DFT results

## potassium hexafluorobismuthate(V) (P312)
PET-MAD-S 1.6 (machine-learned potential) results
c44: 12.54 GPa
Hill-averaged Poisson ratio: 0.314
longitudinal sound velocity vl (polycrystalline): 2.219 km s⁻¹
polycrystalline shear wave velocity: 1.156 km s⁻¹
elastic Debye temperature θD: 142.2 K

## Ag3Pd3Sn2 (P-6m2)
SevenNet-l3i5 (machine-learned potential) results
c44: 19.09 GPa
Hill-averaged Poisson ratio: 0.397
longitudinal sound velocity vl (polycrystalline): 3.769 km s⁻¹
polycrystalline shear wave velocity: 1.556 km s⁻¹
elastic Debye temperature θD: 201.3 K